Simulation summary

According to r²SCAN, a Pd-on-Zn substitution (Pd(Zn)) in zinc oxide (total magnetization (μB): 3 for q = +1, 2 for q = 0) (remark: from an extrapolated curve; such barriers missed their lab check, and real ones can be far lower) has a classical capture barrier from the configuration-coordinate curves (electron capture at charge +1) of 0.00 eV.
According to ωB97X-D3(BJ), gaseous VCp2⁺ (triplet, cation of: bis(cyclopentadienyl)vanadium) has a shortest V-C distance (center to ligand) of 2.226 Å, a longest V-C distance (center to ligand) of 2.254 Å and a Cp-V-Cp angle of 151 degrees.
According to rev-vdW-DF2, CH₃O* dissociation to CH₃* + O* at the (110) surface of molybdenum (remark: a stray imaginary mode, so a lower structure may lie near) has a C-O distance in the transition state (breaking bond) of 2.02 Å, a magnitude of the transition state's imaginary frequency (rigid slab) of 514 cm-1, a net Bader charge on the adsorbate in the transition state of -0.86 e and a zero-point correction to the forward barrier of -0.14 eV.
At the rev-vdW-DF2 level, an isolated Pt adatom on the bare TiN(100) surface (remark: the same calculation in r2SCAN+rVV10 missed its lab check on metal adatoms) shows an adsorption energy from the free atom (negative if bound) of -4.178 eV.
According to optB88-vdW//rev-vdW-DF2, CH₃C(CH₃)CHC(CH₃)CH₃/Ru(101̄1) (remark: the same calculation in rev-vdW-DF2 missed its lab check) has a formation energy (against CH4(g) and H2(g)) of 3.82 eV.
According to PBEsol on HSE06 geometries, a Fe-on-Si substitution (Fe(Si)) in 4H-silicon carbide (4H polytype, charge +1, spin 3/2, on the hexagonal site of Si, about C3v symmetry, nucleus: Fe with 4 C at 1.94 to 1.95 Å, part of the defect and with the most spin) (remark: the ground state is unsure; not a gapped ground state in this method) has a net spin on the atom (in its Voronoi cell) of 2.525 electrons.
At the r2SCAN-D4/SMD//B3LYP-D4 with no outer waters level, the aqueous conversion of [Ni(C2H2O2S)(H2O)4] (octahedral, triplet, ligand bound by 1 carboxyl O and 1 thiol S) to [Ni(C2H2O2S)(H2O)3] (trigonal bipyramidal, triplet, ligand bound by 1 carboxyl O and 1 thiol S) (balanced by liquid water; ligand, in any protonation state: thioglycolate) (remark: not checked against measurements) shows a standard Gibbs energy change at 25 °C of 0.8 kJ/mol.
At the TASK on r2SCAN geometries level, the intrinsic SF on (111) in indium arsenide (F4̄3m) (ε_zz = −3% (z ∥ plane normal), enthalpy at the corresponding fixed σ_zz, repeat distance 48 Å) (remark: not checked against measurements; a shift away from the gap comes only from the repetition) shows a theoretical band gap narrowing of -0.018 eV, a valence band edge relative to the perfect crystal's of -0.004 eV and a conduction band edge relative to the perfect crystal's of 0.013 eV.
At the CCSD(T)//PBE0-D3(BJ) level, the gas-phase reaction AlF3 → AlF2 + F (remark: not checked against measurements) shows a reaction enthalpy at 298 K of 647.5 kJ/mol.
According to RPBE//rev-vdW-DF2, the reaction MoO(OH)* + H* → MoO* + H2O* on Si-terminated tetragonal MoSi2(112) (remark: the saddle is only one stage's, and another may be higher; DFT didn't follow the whole path) has an activation barrier from the separately adsorbed reactants of 1.65 eV.
At the ωB97M(2)//PBE0-D3(BJ) level, the gas-phase reaction MgCp(NH2) → MgCp + NH2 (remark: not checked against measurements) shows a bond dissociation enthalpy at 298 K of 341.8 kJ/mol.
According to B2GP-PLYP-D3(BJ)//ωB97X-D3(BJ), electron-induced heterolytic cleavage of gas-phase TaI into the Ta cation and the I anion (remark: not checked against measurements; a ground state's spin is unsure; an atom's spin-orbit lowering may be too small) has a thermochemical threshold energy at 0 K of 7.19 eV.
According to rev-vdW-DF2, a layer of P adatoms on NiSi(010) with Ni/Si termination (lattice constants b < a < c) (slab area 1.16 × 10⁻¹⁴ cm² per cell) has a work function (0.9 per nm²) of 5.05 eV, a mean Bader charge per adsorbate (0.9 per nm²) of -0.88 e, a work function (3.5 per nm²) of 5.11 eV, a mean Bader charge per adsorbate (3.5 per nm²) of -0.88 e, a work function (5.2 per nm²) of 5.13 eV and a mean Bader charge per adsorbate (5.2 per nm²) of -0.64 e.
At the DD-RSH-CAM level, a N-on-Ge substitution (N(Ge)) in GeSi₃ (P4̄m2) (chemically ordered alloy) shows a distance from the N atom to its nearest neighbour, Si (charge +1) of 2.01 Å, a displacement of the N atom from the lattice site (charge +1) of 0.02 Å, a distance from the N atom to its nearest neighbour, Si (charge 0) of 1.84 Å, a displacement of the N atom from the lattice site (charge 0) of 0.61 Å, a distance from the N atom to its nearest neighbour, Si (charge -1) of 1.82 Å and a displacement of the N atom from the lattice site (charge -1) of 0.80 Å.
According to r2SCAN+rVV10, a free-standing (011) film of 8 cation layers cut from monoclinic (P21/c) ZrO2 (1×2 cell, bare) (remark: not checked against measurements) has a mean bond length in cation layer 1 (counted from the surface, mean of both faces) of 2.078 Å, a mean bond length in cation layer 2 (counted from the surface, mean of both faces) of 2.138 Å, a mean bond length in cation layer 3 (counted from the surface, mean of both faces) of 2.141 Å and a mean bond length in cation layer 4 (counted from the surface, mean of both faces) of 2.145 Å.
At the PBEsol level, m-phase Hf₀.₅Zr₀.₅O₂ (P21/c), Si dopant at 6.25% of cation sites, non-charge-compensated O vacancies at 3.12% of O sites (fully relaxed Hf₁₅Zr₁₅Si₂O₆₂ supercell, one special quasi-random structure) (remark: not checked against measurements) shows a mean static permittivity (at fixed strain) of 20.0, a mean optical permittivity of 5.47, a lowest principal static permittivity (at fixed strain) of 17.1, a middle principal static permittivity (at fixed strain) of 20.5 and a highest principal static permittivity (at fixed strain) of 22.4.
According to B2GP-PLYP-D3(BJ)//ωB97X-D3(BJ), gaseous TaCl2(OMe)⁻ (doublet, anion of: dichloro(methoxo)tantalum) has an electronic energy of the quartet relative to the doublet of 0.37 eV.
According to harmonic transition-state theory on RPBE//rev-vdW-DF2, the reaction Ti(N(CH3)2)3(Cp)* → Ti(cyclo[CCHCHCHCH])(N(CH3)2)3* + H* on Al-terminated γ-TiAl(110) (remark: may include the slab's own magnetism) has a log10 of the backward rate constant in s⁻¹ (300 °C, per site at unit coverages) of -2.1 and a log10 of the reaction probability per collision from the gas (300 °C) of -26.9.
According to r2SCAN+rVV10, Hf₀.₅Zr₀.₅O₂ with the monoclinic P21/c structure, Er acceptors on 18.8% of the cation sublattice, O-site vacancies (4.69%) providing charge compensation (fully relaxed Hf₁₃Zr₁₃Er₆O₆₁ supercell, one special quasi-random structure) has a mean static permittivity (at fixed strain) of 17.5, a lowest principal static permittivity (at fixed strain) of 15.5, a middle principal static permittivity (at fixed strain) of 18.0 and a highest principal static permittivity (at fixed strain) of 19.0.
At the rev-vdW-DF2//r2SCAN+rVV10 level, benzaldehyde adsorbed on SiOCH, modeled as methylated amorphous SiO₂ with 2.8 Si-CH₃ and 1.4 OH per nm² (1.45 nm² of surface per supercell) (remark: not checked against measurements; a lower, reacted state exists; one patch of a glass that a learned potential made; the slab may have a lower form) shows a molecular adsorption energy (negative if bound) of -0.78 eV.
According to PBEsol, the band of the antisymmetric C-H stretch of CH3 bonded to Si (2 modes per cell) at the reacting site after the step SiH3CH3(g) → SiH2CH3* + H* (at neighbouring atoms of two dimers in one row (bare Si and bare Ge)) on (2×1) reconstruction of clean Si(001) (computational cell 2.4 nm² in area) (remark: the product may have lower forms) has a mean length of the stretching bonds of 1.104 Å.
According to ωB97M-V without VV10//ωB97X-D3(BJ), gaseous GeCl2Br2 (name: dibromodichlorogermane) has a dipole moment of 0.41 D.
According to r2SCAN ΔSCF, a Ga atom (neighbours O at 1.89, 1.90, 1.98 and 2.08 Å; H at 1.69 Å; nearest metal Ga at 3.09 Å; 1.69 Å from the defect) at an O vacancy holding two H (charge +2; as one H on metal and a hydroxyl; the missing O was bonded to 1 In and 2 Ga; nearest metals Ga at 1.9 Å, Ga at 2.1 Å, In at 2.3 Å, Zn at 2.9 Å and Zn at 3.1 Å) in amorphous InGaZnO4 (remark: not checked against measurements; a learned potential made the glass; includes a lasting rearrangement of the glass; without the cell's charged background, about 0.2 eV higher per unit of positive charge) has a core-level Ga 2p binding-energy shift (relative to its element's mean in the defect-free film) of 0.35 eV.
At the ωB97X-D3(BJ) level, gaseous Nb(NtBu)(NEt2) (name: (tert-butylimido)(diethylamido)niobium) (remark: a ground state's spin is unsure) shows a Hirshfeld charge on the Nb atom of 0.48 e, a Hirshfeld charge on the tert-butylimido ligand of -0.32 e, a Hirshfeld charge on the diethylamido ligand of -0.16 e, a Hirshfeld spin population on the Nb atom of 1.93, a Hirshfeld spin population on the tert-butylimido ligand of -0.03 and a Hirshfeld spin population on the diethylamido ligand of 0.10.
According to PBE0-D3(BJ)//ωB97X-D3(BJ), the dipolar dissociation (DD) channel e⁻ + AsFBr → Br⁻ + [AsF]⁺ + e⁻ (gas phase) (remark: not checked against measurements) has a thermochemical threshold energy at 0 K of 8.95 eV.
According to HSE06 on r2SCAN geometries, a Ga atom (bonded to 4 O; 2.43 Å from the defect) at an O vacancy holding one H (charge -1; as H on metal; the missing O was bonded to 3 Ga; nearest metals Ga at 1.4 Å, In at 2.1 Å, Zn at 2.4 Å, Ga at 3.3 Å and Ga at 3.4 Å) in amorphous 1:3:2 indium-gallium-zinc oxide (remark: such values missed their lab check; a learned potential made the glass; metals trap two of the electrons, and in HSE06 such forms are almost never as stable as charge +1; the sign means little, as η is near 1) has a quadrupole coupling C_Q of ⁷¹Ga of 21.5 MHz.
At the r2SCAN+rVV10 level, a single Cu adatom on W(110) with Pt in a quarter of its top layer (remark: this method missed its lab check on metal adatoms; the added element's arrangement is assumed) shows an adsorption energy from the free atom (negative if bound) of -3.879 eV.
At the r²SCAN level, the Au-rich antiphase boundary on (1 1 1) with displacement vector 1/2[1 0 0] in fluorite AuAl2 shows a radius of the largest interstitial hole, to the nearest nucleus of 2.60 Å.
At the HSE06 on r2SCAN geometries level, an O atom (bonded to 3 In and 1 Ga; 2.97 Å from the defect) at interstitial H (charge -1; as a hydroxyl; nearest metals Zn at 2.4 Å, In at 2.5 Å, Zn at 2.7 Å, Zn at 2.7 Å and In at 2.9 Å) in amorphous In-Ga-Zn oxide (In:Ga:Zn = 2:1:2) (remark: such values missed their lab check; a learned potential made the glass; metals trap two of the electrons, and in HSE06 such forms are almost never as stable as charge +1; includes a lasting rearrangement of the glass) shows a quadrupole coupling C_Q of ¹⁷O of 3.47 MHz.
According to RPBE, P substituting for Si at the coincidence interface of tetragonal WSi₂(110) with Ti-terminated TiN(111) (1 solute per 0.71 nm², 4:9 surface unit cell match, twist angle 0.2°, TiN strain 1.2% and 0.4%) (remark: the same calculation in r2SCAN missed its lab check; an idealized interface, with no sites tried inside the TiN; the conductor would break within itself first) has a Rice-Wang change in the work of separation per solute atom (negative if embrittling) (solute on the WSi2 fracture surface) of 0.03 eV.
At the rev-vdW-DF2 level, substitutional In at the Co site 3.0 Å below the Co/Si-terminated CoSi(100) surface (remark: this method missed its lab check on pure metals; the clean slab may be magnetic; metastable, as a structure with a displaced host atom lies over 1 eV lower) shows a substitution energy (In taken from gaseous InH3 minus 3/2 H2, Co returned to ferromagnetic solid Co) of 1.53 eV.
According to HSE06, near-interface oxygen vacancy in a-Al₂O₃/a-InGa₃Zn₂O₈ (0.3 Å deep in a-InGa₃Zn₂O₈, measured from interface 1) (remark: one site in one model; one charge is only metastable; the glass itself may hold the carrier; includes a wider rearrangement of the stack; a lower structure may be missing; this method missed its lab check) has a transition level above valence band of amorphous InGa3Zn2O8 (+2/+1) of 3.70 eV and a transition level above valence band of amorphous InGa3Zn2O8 (+2/0) of 2.92 eV.